{"compound": "Y2Au2Ga", "space_group": "Cmmm", "method": "LDA", "average DOS within approximately ±0.2 eV of the Fermi level [states/eV per atom]": 0.585}
{"compound": "HfScAg8", "space_group": "P4/m, #83", "method": "r2SCAN+SOC", "average DOS within approximately ±0.2 eV of the Fermi level [states/eV per atom]": 0.230}
{"compound": "Ti3VC2Ga2", "space_group": "P3m1, #156", "method": "r2SCAN+rVV10", "average DOS within approximately ±0.2 eV of the Fermi level [states/eV per atom]": 0.414}
{"compound": "LaSn2Ge2", "space_group": "P-3m1, #164", "method": "BEEF-vdW", "average DOS within approximately ±0.2 eV of the Fermi level [states/eV per atom]": 0.644}
{"compound": "YAu2Si2", "space_group": "I4/mmm, #139", "system": "under +6.75% shear between [110] and [001]", "method": "GAM", "average DOS within approximately ±0.2 eV of the Fermi level [states/eV per atom]": 0.246, "strain energy per atom [meV/atom]": 19.71, "σ_shear [GPa]": 5.088}
{"compound": "SnHg4S2Te3", "space_group": "Cm", "method": "GGA-PBEsol", "average DOS within approximately ±0.2 eV of the Fermi level [states/eV per atom]": 0.193}
{"compound": "Heusler YCu2In", "method": "rSCAN", "average DOS within approximately ±0.2 eV of the Fermi level [states/eV per atom]": 0.324, "average Fermi velocity [10⁵ m/s]": 7.140}
{"compound": "OsTl2", "space_group": "I4/mmm, #139", "method": "GGA-PBEsol", "average DOS within approximately ±0.2 eV of the Fermi level [states/eV per atom]": 0.993, "average Fermi velocity [10⁵ m/s]": 2.991}
{"compound": "Hf2RuAu", "space_group": "Fm-3m, #225", "method": "r2SCAN+D3(BJ)+SOC", "average DOS within approximately ±0.2 eV of the Fermi level [states/eV per atom]": 0.738, "average Fermi velocity [10⁵ m/s]": 4.869}
{"compound": "BaMgPdCd", "space_group": "R3m, #160", "method": "LDA", "average DOS within approximately ±0.2 eV of the Fermi level [states/eV per atom]": 0.585, "average Fermi velocity [10⁵ m/s]": 5.175}
{"compound": "MgIrZn2", "space_group": "I-4m2, #119", "method": "LDA", "average DOS within approximately ±0.2 eV of the Fermi level [states/eV per atom]": 0.360, "average Fermi velocity [10⁵ m/s]": 6.498}
{"compound": "Ti3NbAl4", "space_group": "C2, #5", "method": "BEEF-vdW", "remark": "doubtful: the average over energy may be far from the value at the Fermi level itself, and can even change the other way", "average DOS within approximately ±0.2 eV of the Fermi level [states/eV per atom]": 0.812}
{"compound": "Ti4TaV3Mn2", "space_group": "Amm2", "method": "r2SCAN+SOC", "average DOS within approximately ±0.2 eV of the Fermi level [states/eV per atom]": 1.258}
{"compound": "Y2AuCuGe2", "space_group": "P3m1, #156", "method": "HSE06", "average DOS within approximately ±0.2 eV of the Fermi level [states/eV per atom]": 0.139}
{"compound": "Ti4Mo", "space_group": "C2/m", "method": "r²SCAN", "average DOS within approximately ±0.2 eV of the Fermi level [states/eV per atom]": 1.302, "unscreened plasma energy averaged over polarisation directions [eV]": 3.712, "ρ × λ (directional average) [10⁻¹⁶ Ω m²]": 9.906}
{"compound": "zirconium monotelluride", "space_group": "P-6m2, #187", "system": "+2.4% (10-10) biaxial strain, out-of-plane dimension fixed", "method": "GGA-PBEsol", "average DOS within approximately ±0.2 eV of the Fermi level [states/eV per atom]": 0.148, "strain energy per atom [meV/atom]": 20.75, "average in-plane normal stress (+ tensile, − compressive) [GPa]": 5.649, "average Fermi velocity [10⁵ m/s]": 2.551}
{"compound": "Sc2Pd2PBiO2", "space_group": "P4mm, #99", "method": "r²SCAN", "average DOS within approximately ±0.2 eV of the Fermi level [states/eV per atom]": 0.561}
{"compound": "TiAg2Sb", "space_group": "P4/mmm", "method": "HISS", "average DOS within approximately ±0.2 eV of the Fermi level [states/eV per atom]": 0.425, "average Fermi velocity [10⁵ m/s]": 5.092}
{"compound": "Sc6O", "space_group": "P-31m, #162", "system": "under 0.5 GPa", "method": "GGA-PBEsol", "average DOS within approximately ±0.2 eV of the Fermi level [states/eV per atom]": 1.467}
{"compound": "HfPt3Zr4N2", "space_group": "Fmmm, #69", "method": "r2SCAN+SOC", "average DOS within approximately ±0.2 eV of the Fermi level [states/eV per atom]": 0.775}
{"compound": "ZrTiSe2Te2", "space_group": "P3m1, #156", "method": "rSCAN", "average DOS within approximately ±0.2 eV of the Fermi level [states/eV per atom]": 0.304}
{"compound": "Zr2Ti2PbAs", "space_group": "I4mm, #107", "system": "lattice fixed to that of Zr2Ti2PbSb", "method": "vdW-DF-C09", "average DOS within approximately ±0.2 eV of the Fermi level [states/eV per atom]": 0.910}
{"compound": "SnIn2S2Te2", "space_group": "R3m, #160", "method": "r2SCAN+rVV10", "average DOS within approximately ±0.2 eV of the Fermi level [states/eV per atom]": 0.249}
{"compound": "Ru4Al3Si", "space_group": "Pmmm, #47", "method": "HSE06", "average DOS within approximately ±0.2 eV of the Fermi level [states/eV per atom]": 0.482, "polycrystalline shear modulus in the Voigt-Reuss-Hill approximation [GPa]": 133.5, "polycrystalline Young's modulus (Hill) [GPa]": 338.2, "Hill-averaged Poisson ratio": 0.267, "longitudinal sound speed in the polycrystalline material [km/s]": 7.112, "transverse sound velocity vt of the polycrystalline aggregate [km/s]": 4.010}
{"compound": "Ca3AlO", "space_group": "Pm-3m", "system": "+1% uniaxial strain along [110]", "method": "GGA-PBEsol", "average DOS within approximately ±0.2 eV of the Fermi level [states/eV per atom]": 0.709}
{"compound": "BaPtBiO6", "space_group": "P312, #149", "system": "-1% strain applied along the [11-20] axis", "method": "GGA-PBEsol", "average DOS within approximately ±0.2 eV of the Fermi level [states/eV per atom]": 0.831, "strain energy per atom [meV/atom]": 0.434, "axial stress under uniaxial loading (tensile positive) [GPa]": -0.827}
{"compound": "W3Cr", "space_group": "Fm-3m, #225", "method": "r2SCAN+SOC", "average DOS within approximately ±0.2 eV of the Fermi level [states/eV per atom]": 0.434}
{"compound": "Cu3In", "space_group": "Pm-3m, #221", "method": "r²SCAN", "average DOS within approximately ±0.2 eV of the Fermi level [states/eV per atom]": 0.281, "average Fermi velocity [10⁵ m/s]": 11.75, "unscreened plasma energy averaged over polarisation directions [eV]": 8.951, "ρ × λ (directional average) [10⁻¹⁶ Ω m²]": 7.689}
{"compound": "MgZrIrCo", "space_group": "F-43m, #216", "system": "(110) in-plane biaxial strain of +1.5%", "method": "LDA", "average DOS within approximately ±0.2 eV of the Fermi level [states/eV per atom]": 0.380, "average Fermi velocity [10⁵ m/s]": 3.274}
{"compound": "Cu3AsTe4", "space_group": "I-42m, #121", "system": "-2% strain applied along the [100] axis", "method": "HSE06", "average DOS within approximately ±0.2 eV of the Fermi level [states/eV per atom]": 0.141}
{"compound": "LaScAuSi2", "space_group": "I-4m2", "method": "HSE12s+SOC", "average DOS within approximately ±0.2 eV of the Fermi level [states/eV per atom]": 0.417}
{"compound": "CoPtSe4", "space_group": "P2/m, #10", "method": "r2SCAN+rVV10", "average DOS within approximately ±0.2 eV of the Fermi level [states/eV per atom]": 0.287}